* SnO (tin(II) oxide) (Pmn2<sub>1</sub>): rev-vdW-DF2 electron effective mass 0.34 m_e
* Ge1 O8 Si2 Sn1 (Cmm2), (100) biaxial strain, ε = +0.8%: PBEsol+D3 electron effective mass 0.30 m_e